Computed values

Q: What does r2SCAN give for a N–N defect pair (N_O–N_O) in rutile SnO2 (space group P4_2/mnm) (charge -1, Cs but nearly C2h symmetry)?
A: The average N–Sn bond length (3 bonds) for the defect N atom closer to its nearest Sn is 2.045 Å, the avg. N–Sn separation (3 Sn neighbours, N of the defect more distant from its closest Sn) is 2.086 Å and the total spin magnetic moment is 1 μB.